Simulation summary

formula; symmetry; system; method; vacuum work function [eV]
MgRh3B(1 1 0) surface; #221; -; r²SCAN+rVV10; 4.5
Ta3Re4Al(1 1 6) surface; #139; -; PBEsol; 4.5
Pt5Si4; P21/m; (011) surface; r2SCAN; 5.0
BaPt5(11-21) surface; #191; -; r2SCAN; 4.2
RaTaO3; Pm-3m; (110) surface; r²SCAN+rVV10; 2.9
Ni3Ga3Ge2; R-3m; (10-14) surface, no spin; r2SCAN; 4.5
Ta3Zn2N2(0001) surface; #194; -; r2SCAN; 4.7
Ni2BeAl; Fm-3m; (331) surface, no spin; r2SCAN; 4.8
RhSn(10-10) surface; #191; -; r2SCAN; 4.2
Ta2TeSe2(1 0 -1) surface; #11; -; r2SCAN; 4.5
TaPd3; P63/mmc; (30-31) surface; r2SCAN; 4.8
NiPd2Pt2(0 0 1) surface; #139; -; r2SCAN; 5.0
C40 HfSn2(11-20) surface; -; -; r2SCAN; 4.1
CoCuAl2(3 3 1) surface; #225; -; r2SCAN; 4.6
ZrGa2(0 0 1) surface; #74; -; r2SCAN; 4.4
Mn3Co2As5(10-10) surface; #194; -; r2SCAN; 5.0
Sc4Ru2ZnGa; P4/mmm; (101) surface; r2SCAN; 3.5
Zr2CO; R-3m; (0001) surface; r2SCAN; 4.2
ZrTiSi; I4/mmm; (001) surface; r2SCAN; 3.2
Y2Si3(1 3 1) surface; #63; -; r2SCAN; 3.9
CoPt(0 0 1) surface; #129; -; r2SCAN; 5.3
YTh2N2(01-13) surface; #164; -; r2SCAN; 2.8
Mg6Cd4Ti8O9(0001) surface; #164; -; r2SCAN; 4.2
Ce2TaC2(0 1 3) surface; #71; -; r2SCAN; 3.3
W2B (tungsten hemiboride); #140; (1 0 3) facet; r2SCAN; 4.7
ZrAl2Si(1 1 2) surface; #51; -; r2SCAN; 4.1
NiCrTe4; C2/m; (100) surface; r²SCAN+rVV10; 5.1
Sr4Sn2RuO10(1 0 0) surface; #14; -; r2SCAN; 2.4
Zr3P; P42/n; (120) surface; r2SCAN; 3.5
Ta4WGe3; I4/mcm; (321) surface; r2SCAN; 4.4
TbYSb2(01-11) surface; #164; -; r²SCAN+rVV10; 3.1
MgCoGa4(0 1 2) surface; #51; spin-unpolarized; r²SCAN+rVV10; 4.4